C4Ge3Si3 (Imm2) was studied in r2SCAN, where its volume equals 14.1 Å³ per atom.

Ba3CaTe4 (P4/mmm) was studied in LDA, where its volume equals 38.3 Å³ per atom.

CoNiIn2 (P4/mmm) was studied in r2SCAN+rVV10, where its total magnetic moment per atom equals 0.29 μ_B/atom.

NaMg4Sb3 (R-3m) was studied in PBEsol, where its volume equals 27.8 Å³ per atom.

SrHgSn (P63mc) was studied in PET-MAD-S 1.6 (machine-learned potential) (remark: without LO-TO splitting), where its highest optical phonon frequency at Γ equals 134 1/cm.

ZrO2 (P42/nmc) was studied in r2SCAN, where its incompressibility equals 193 GPa. As measured, ZrO2 (ZrO2 type, 7-coordinated, P21/c) has a bulk modulus of 210 GPa.

MoIrPt (I4mm) was studied in r2SCAN, where its volume equals 14.9 Å³ per atom.

Hg2ZnSSe2 (P3m1) was studied in LDA (remark: doubtful: it includes the strain energy of another functional's geometry), where its heat of formation equals -0.35 eV/atom.

DyMn2O6 (P-31m) was studied in PBEsol, where its cell length a equals 4.857 angstrom, its length of lattice vector c equals 4.751 angstrom, its ρ_calc equals 6.301 g/cm3 and its average nearest-neighbor distance equals 1.903 angstrom.

Within PBEsol, ZrNb3Pd4Ga4 (Cm) is found to have a density of states N(E) averaged over approximately E_F ± 0.4 eV of 0.444 states/eV per atom, a G_VRH of 70.52 GPa, an aggregate Young's modulus Y (VRH) of 186.5 GPa, a largest normal-mode wavenumber at the simulation cell's Brillouin-zone center of 263.8 1/cm, an energy of mixing ΔE_mix (reference states: NbPdGa and ZrPdGa, both in space group I4mm) of 3.296 meV atom⁻¹ and a Poisson's ratio ν_H in the Hill approximation of 0.323.

Within r2SCAN, CaTiPt2Ga (I-4m2) is found to have a softest optical mode frequency at q = 0 (negative if unstable) of 95.08 1/cm.

Within PBEsol, PtIn4 (Pm-3m) is found to have a density of states N(E) averaged over approximately E_F ± 0.2 eV of 0.537 states/eV per atom, a directionally averaged bare plasma frequency of 5.770 eV and a direction-averaged ρλ of 12.62 10⁻¹⁶ Ω m².

Within HISS, Ga2Al2As2PSb (P2) is found to have an incompressibility of 77 GPa.

Within optPBE-vdW, Ba3SrH6Br2 (Cm) is found to have a volume of 21.2 Å³ per atom.

AgInZrTe3 (P21/m) was studied in r2SCAN, where its heat of formation equals -0.62 eV/atom.

In6AlP7 (R3m) was studied in GW (G₀W₀@r2SCAN), where its calculated energy band gap equals 1.58 eV.